DFT results

AlInIr6 (space group P4/mmm), point defect Co_Ir (next to 4 In and 8 Ir), on 1 of 24 sublattice sites
functional: r2SCAN meta-GGA
substitutional energy: 0.25 eV

As3TeY4 (space group P63/mmc), point defect I_Te, on 1 of 6 sublattice sites
functional: PET-OMAD-S (machine-learned potential)
substitutional energy: 0.79 eV

monoclinic C5Nb6, point defect Bi_Nb (site 2 of 2), on 1 of 18 sublattice sites
functional: PET-MAD-S 1.6 (machine-learned potential)
substitutional energy: 7.21 eV

Ba3OSi (space group Imma), point defect H_O, on 1 of 6 sublattice sites
functional: AM05
substitutional energy: 4.88 eV